First-principles data

According to r2SCAN+SOC, holes in hexagonal diamond Si (space group P63/mmc) (remark: The undoped crystal's own electrons and holes change the coefficient by 10 μV/K or more up to 10¹⁸ per cm³ at 600 K and up to 10¹⁹ at 900 K, and the second set's often at heavier doping and lower temperature too. Those values, of which some even have their sign reversed, hang on the gap, and on giving electrons and holes the same relaxation time. r2SCAN usually makes a gap too narrow. HSE06 gives these bands a gap of 0.95 eV) has a S (900 K, doping 1e+18 cm⁻³) of -51 μV K⁻¹, a S (900 K, doping 1e+19 cm⁻³) of 316 μV K⁻¹, a S (900 K, doping 1e+20 cm⁻³) of 199 μV K⁻¹ and a S (900 K, doping 1e+21 cm⁻³) of 74 μV K⁻¹.
At the DFT-r2SCAN level, Al3 B1 C3 (space group P63/mmc, No. 194) shows an electronic part of the relative permittivity (ε_el) of 6.15, a phonon contribution to the static permittivity of 8.70, a refraction index of 2.48, an optical anisotropy Δn of 0.514, a reflectance R (hν < E_g) of 0.181 and an optical polarizability of 12.0 Å³ per formula unit.
At the HSE06+SOC level, hole carriers in calcium triphosphide (CaP3) (space group P-1, No. 2) shows a S (600 K, doping 1e+18 cm⁻³) of 186 μV K⁻¹, a S (600 K, doping 1e+19 cm⁻³) of 330 μV K⁻¹, a S (600 K, doping 1e+20 cm⁻³) of 166 μV K⁻¹ and a S (600 K, doping 1e+21 cm⁻³) of 56 μV K⁻¹.
At the DFT-r2SCAN level, Ba1 F8 Mg2 Sr1 (space group I-4, No. 82) shows a wavenumber of the most intense Raman band of 450 1/cm, a strongest Raman peak area as % of total spectral area of 16, a scattering efficiency of the strongest Raman line of 2.9 ×10⁻⁹ per cm per sr, a total Raman scattering efficiency S of 18 ×10⁻⁹ per cm per sr and a ⟨ε_∞⟩ of 2.08.
At the r2SCAN+U and PBEsol+U level, delafossite copper(I) ferrite shows an electronic part of the relative permittivity (ε_el) of 10.2, a phonon contribution to the static permittivity of 7.43, a refraction index of 3.19, an optical anisotropy Δn of 0.112, a reflectance R (hν < E_g) of 0.273 and an optical polarizability of 8.22 Å³ per formula unit.
According to DFT-r2SCAN, pyrochlore dysprosium stannate has an averaged Dy self-IFC of 184 N/m, an averaged Sn self-IFC of 458 N/m and an averaged O self-IFC of 212 N/m.
At the r2SCAN+SOC level, conduction electrons in Bi2 F2 O9 Rb2 Se3 (space group Cm, No. 8) shows a peak τ-scaled power factor σS²/τ at 300 K of 3.8 ×10¹⁰ W/(m K² s), a peak τ-scaled power factor σS²/τ at 600 K of 9.7 ×10¹⁰ W/(m K² s) and a peak τ-scaled power factor σS²/τ at 900 K of 14 ×10¹⁰ W/(m K² s).
According to r2SCAN+SOC, hole carriers in potassium cuprate(III) (KCuO2) (space group Cmcm, No. 63) (remark: The undoped crystal's own electrons and holes change the coefficient by 10 μV/K or more up to 10¹⁸ per cm³ at 900 K, and the second set's often at heavier doping and lower temperature too. Those values hang on the gap, and on giving electrons and holes the same relaxation time. r2SCAN usually makes a gap too narrow. HSE06 gives these bands a gap of 2.97 eV) has a peak τ-scaled power factor σS²/τ at 300 K of 21 ×10¹⁰ W/(m K² s), a peak τ-scaled power factor σS²/τ at 600 K of 37 ×10¹⁰ W/(m K² s) and a peak τ-scaled power factor σS²/τ at 900 K of 46 ×10¹⁰ W/(m K² s).
According to HSE06+SOC, conduction electrons in Al1 As8 Ga7 (space group F-43m, No. 216) has a S (300 K, doping 1e+18 cm⁻³) of -173 μV K⁻¹, a S (300 K, doping 1e+19 cm⁻³) of -56 μV K⁻¹ and a S (300 K, doping 1e+20 cm⁻³) of -66 μV K⁻¹.
According to DFT-r2SCAN, bismuth magnesium titanate (Bi2MgTiO6) (space group P1, No. 1) has a refractive index for light polarized at θ = 16° from z and φ = −176° from x of 2.139, a refractive index for light polarized at θ = 79° from z and φ = 53° from x of 2.240 and a refractive index for light polarized at θ = 78° from z and φ = −39° from x of 2.301.
At the DFT-r2SCAN level, Pt1 Sb1 Se1 (space group P213, No. 198) shows a superconducting gap Δ of 0.13 meV, a spread in the pairing gap Δ of 56 %, a London penetration depth λ_L of 72 nm, a superconducting coherence length of 460 nm, a phonon-enhanced Sommerfeld coefficient of 5.1 mJ/(K² mol of formula units) and a spin-summed Fermi-level DOS of 0.48 per eV per atom.
According to DFT-r2SCAN, sodium hexafluorostannate(IV) (Na2SnF6) (space group P42/mnm, No. 136) (at 300 kelvin) has a cutoff frequency for 50% of the phonon heat transport of 45 1/cm and a cutoff frequency for 90% of the phonon heat transport of 189 1/cm.